Calculated properties

Q: What does HSE06 on r²SCAN geometries give for an H atom (neighbours Zn at 1.66 Å (which has 3 O), Zn at 1.75 Å (3 O); nearest O at 2.79 and 2.95 Å) at interstitial H (charge -1; as H on metal; nearest metals Zn at 1.7 Å, Zn at 1.8 Å, Ga at 3.3 Å, In at 3.5 Å and In at 3.6 Å) in a-InGaZnO4 at a low density of 5.24 g/cm³ (remark: such values missed their lab check, which had only other elements; a learned potential made the glass; usually not the lowest form at this charge; includes a lasting rearrangement of the glass)?
A: The NQCC C_Q for ²H is 0.084 MHz and the electric field gradient asymmetry parameter is 0.01.